Simulation summary

KLaTi2O6 (P4/mmm), Sb substituting for Ti, 1 in 8; PBEsol (remark: doubtful: two programs disagree under PBEsol); net spin magnetic moment per cell: 0.450 Bohr magnetons
inverse trirutile Cr2WO6 (P42/mnm, #136), neutral W-on-Cr antisite defect, 36-atom supercell; LDA+U (remark: not the ground state); net spin magnetic moment per cell: 21.95 Bohr magnetons; largest atomic spin magnetic moment: 2.952 Bohr magnetons